Simulation summary

[r2SCAN+SOC] AsOF (space group Cc), p-type carriers: (S²σ/τ)_max at T = 300 K = 13 ×10¹⁰ W/(m K² s), (S²σ/τ)_max at T = 600 K = 25 ×10¹⁰ W/(m K² s), (S²σ/τ)_max at T = 900 K = 36 ×10¹⁰ W/(m K² s)
[DFT (r2SCAN)] HfTeO5 (space group C2/c), temperature: 300 K: κ_ph = 13 W/m-K, isotopically pure lattice thermal conductivity = 13 W/m-K, κ_L at 100 nm grain size = 8.3 W/m-K, phonon thermal diffusivity = 5.1 mm²/s, volumetric heat capacity at constant volume = 2.44 MJ/(m³ K), anharmonic linewidth/frequency (heat-capacity-weighted, %) = 1.5